- amorphous InGaZnO4 (cooled at 270 K/ps), O atom (bonded to 1 In and 2 Ga; 3.91 Å from the defect) at an O vacancy holding one H (charge +1; as H on metal; the missing O was bonded to 2 In and 1 Ga; nearest metals Ga at 1.9 Å, In at 2.1 Å, In at 2.5 Å, Ga at 3.5 Å and In at 3.5 Å): LAK on r²SCAN geometries (remark: such values missed their lab check; a learned potential made the glass) oxygen-17 quadrupolar coupling C_Q 4.13 MHz